{"compound": "NdRuSi3", "space_group": "I4mm", "method": "r2SCAN", "states at the Fermi level per eV per atom of its element (Nd 5d)": 0.28, "states at the Fermi level per eV per atom of its element (Ru 4d)": 0.49, "states at the Fermi level per eV per atom of its element (Si 3p)": 0.20}
{"compound": "ordered TiTe0.5Se1.5", "space_group": "Pm", "method": "r²SCAN+rVV10", "states at the Fermi level per eV per atom of its element (Ti 3d)": 0.54, "states at the Fermi level per eV per atom of its element (Te 5s)": 0.005, "states at the Fermi level per eV per atom of its element (Te 5p)": 0.10, "states at the Fermi level per eV per atom of its element (Se 4p)": 0.078}
{"compound": "Sr2Mg4Zn3Al", "space_group": "P-4m2", "method": "r2SCAN", "states at the Fermi level per eV per atom of its element (Sr 4d)": 1.01, "states at the Fermi level per eV per atom of its element (Zn 3d)": 0.006, "states at the Fermi level per eV per atom of its element (Al 3p)": 0.69}
{"compound": "LaCu3In2", "space_group": "Cmmm", "method": "r2SCAN", "states at the Fermi level per eV per atom of its element (La 5d)": 0.78, "states at the Fermi level per eV per atom of its element (La 4f)": 0.093, "states at the Fermi level per eV per atom of its element (Cu 3d)": 0.10, "states at the Fermi level per eV per atom of its element (In 5s)": 0.032, "states at the Fermi level per eV per atom of its element (In 5p)": 0.47}
{"compound": "SrHfAs2", "space_group": "R3m", "method": "r²SCAN+rVV10", "states at the Fermi level per eV per atom of its element (Sr 4d)": 0.10, "states at the Fermi level per eV per atom of its element (Hf 5d)": 0.16, "states at the Fermi level per eV per atom of its element (As 4s)": 0.001, "states at the Fermi level per eV per atom of its element (As 4p)": 0.12}
{"compound": "CrMnPt2", "space_group": "Pmmm", "method": "r2SCAN", "states at the Fermi level per eV per atom of its element (Cr 3d)": 0.82, "states at the Fermi level per eV per atom of its element (Mn 3d)": 0.21, "states at the Fermi level per eV per atom of its element (Pt 5d)": 0.42}
{"compound": "La6Rh2In", "space_group": "C2/m", "method": "r2SCAN", "states at the Fermi level per eV per atom of its element (La 5d)": 0.78, "states at the Fermi level per eV per atom of its element (La 4f)": 0.098, "states at the Fermi level per eV per atom of its element (Rh 4d)": 0.23, "states at the Fermi level per eV per atom of its element (In 5s)": 0.021, "states at the Fermi level per eV per atom of its element (In 5p)": 0.46}
{"compound": "RbNaInI6", "space_group": "P1", "method": "r²SCAN+rVV10", "states at the Fermi level per eV per atom of its element (In 5s)": 0.001, "states at the Fermi level per eV per atom of its element (In 5p)": 0.00, "states at the Fermi level per eV per atom of its element (I 5p)": 0.081}
{"compound": "Mg3InGa2", "space_group": "P4/mmm", "method": "r2SCAN", "states at the Fermi level per eV per atom of its element (In 5s)": 0.080, "states at the Fermi level per eV per atom of its element (In 5p)": 0.38, "states at the Fermi level per eV per atom of its element (Ga 4s)": 0.088, "states at the Fermi level per eV per atom of its element (Ga 4p)": 0.44}
{"compound": "SrRu2Sn3", "space_group": "Cmcm", "method": "r2SCAN", "states at the Fermi level per eV per atom of its element (Sr 4d)": 0.45, "states at the Fermi level per eV per atom of its element (Ru 4d)": 0.86, "states at the Fermi level per eV per atom of its element (Sn 5s)": 0.028, "states at the Fermi level per eV per atom of its element (Sn 5p)": 0.29}
{"compound": "Ti4GaGeN2", "space_group": "P-6m2", "method": "r2SCAN", "states at the Fermi level per eV per atom of its element (Ti 3d)": 0.76, "states at the Fermi level per eV per atom of its element (Ga 4s)": 0.006, "states at the Fermi level per eV per atom of its element (Ga 4p)": 0.15, "states at the Fermi level per eV per atom of its element (Ge 4s)": 0.010, "states at the Fermi level per eV per atom of its element (Ge 4p)": 0.19, "states at the Fermi level per eV per atom of its element (N 2p)": 0.044}
{"compound": "La2Cu3InAl4", "space_group": "P-4m2", "method": "r2SCAN", "states at the Fermi level per eV per atom of its element (La 5d)": 0.79, "states at the Fermi level per eV per atom of its element (La 4f)": 0.066, "states at the Fermi level per eV per atom of its element (Cu 3d)": 0.098, "states at the Fermi level per eV per atom of its element (In 5s)": 0.018, "states at the Fermi level per eV per atom of its element (In 5p)": 0.22, "states at the Fermi level per eV per atom of its element (Al 3p)": 0.32}
{"compound": "La3YPt8", "space_group": "R3m", "method": "r2SCAN", "states at the Fermi level per eV per atom of its element (La 5d)": 0.28, "states at the Fermi level per eV per atom of its element (La 4f)": 0.057, "states at the Fermi level per eV per atom of its element (Y 4d)": 0.31, "states at the Fermi level per eV per atom of its element (Pt 5d)": 0.14}
{"compound": "V8Ge2C3N3", "space_group": "P-3m1", "method": "r2SCAN", "states at the Fermi level per eV per atom of its element (V 3d)": 0.86, "states at the Fermi level per eV per atom of its element (Ge 4s)": 0.046, "states at the Fermi level per eV per atom of its element (Ge 4p)": 0.19, "states at the Fermi level per eV per atom of its element (C 2p)": 0.074, "states at the Fermi level per eV per atom of its element (N 2p)": 0.14}
{"compound": "CrMn2B4", "space_group": "Immm", "method": "r2SCAN", "states at the Fermi level per eV per atom of its element (Cr 3d)": 1.08, "states at the Fermi level per eV per atom of its element (Mn 3d)": 0.57, "states at the Fermi level per eV per atom of its element (B 2p)": 0.083}
{"compound": "Ag4AsSe3", "space_group": "Cc", "method": "r2SCAN", "states at the Fermi level per eV per atom of its element (Ag 4d)": 0.044, "states at the Fermi level per eV per atom of its element (As 4s)": 0.010, "states at the Fermi level per eV per atom of its element (As 4p)": 0.54, "states at the Fermi level per eV per atom of its element (Se 4p)": 0.18}
{"compound": "Ba2Ir3AuSn4", "space_group": "P-4m2", "method": "r2SCAN", "states at the Fermi level per eV per atom of its element (Ba 5d)": 0.57, "states at the Fermi level per eV per atom of its element (Ir 5d)": 0.81, "states at the Fermi level per eV per atom of its element (Au 5d)": 0.12, "states at the Fermi level per eV per atom of its element (Sn 5s)": 0.061, "states at the Fermi level per eV per atom of its element (Sn 5p)": 0.53}
{"compound": "Cr2MnFe", "space_group": "F-43m", "method": "r2SCAN", "states at the Fermi level per eV per atom of its element (Cr 3d)": 0.56, "states at the Fermi level per eV per atom of its element (Mn 3d)": 0.29, "states at the Fermi level per eV per atom of its element (Fe 3d)": 1.34}
{"compound": "MoRu3P2", "space_group": "Pmc21", "method": "r2SCAN", "states at the Fermi level per eV per atom of its element (Mo 4d)": 0.35, "states at the Fermi level per eV per atom of its element (Ru 4d)": 0.49, "states at the Fermi level per eV per atom of its element (P 3p)": 0.054}
{"compound": "MnFe", "space_group": "Imma", "method": "r2SCAN", "states at the Fermi level per eV per atom of its element (Mn 3d)": 0.27, "states at the Fermi level per eV per atom of its element (Fe 3d)": 0.48}
{"compound": "CsCl-type neptunium monotelluride", "method": "r²SCAN+rVV10", "states at the Fermi level per eV per atom of its element (Np 6d)": 0.30, "states at the Fermi level per eV per atom of its element (Np 5f)": 0.29, "states at the Fermi level per eV per atom of its element (Te 5s)": 0.002, "states at the Fermi level per eV per atom of its element (Te 5p)": 0.034}
{"compound": "LaAgPb", "space_group": "P6_3mc", "method": "r2SCAN", "states at the Fermi level per eV per atom of its element (La 5d)": 0.15, "states at the Fermi level per eV per atom of its element (La 4f)": 0.011, "states at the Fermi level per eV per atom of its element (Ag 4d)": 0.010, "states at the Fermi level per eV per atom of its element (Pb 6s)": 0.001, "states at the Fermi level per eV per atom of its element (Pb 6p)": 0.038}
{"compound": "Sr3Ag2Au9", "space_group": "Immm", "method": "r2SCAN", "states at the Fermi level per eV per atom of its element (Sr 4d)": 0.28, "states at the Fermi level per eV per atom of its element (Ag 4d)": 0.035, "states at the Fermi level per eV per atom of its element (Au 5d)": 0.051}
{"compound": "Mg6Ir2Pt", "space_group": "P-3m1", "method": "r2SCAN", "states at the Fermi level per eV per atom of its element (Ir 5d)": 0.21, "states at the Fermi level per eV per atom of its element (Pt 5d)": 0.066}